Calculated properties

Within r²SCAN+rVV10 with HSE06 band edges, an interstitial H atom (Hᵢ) in Ba₂MgAs₂ (space group Cmc2₁, #36) is found to have a (1+/1-) charge transition level above the VBM of 0.72 eV and a (1+/1-) charge transition level below the CBM of 0.74 eV.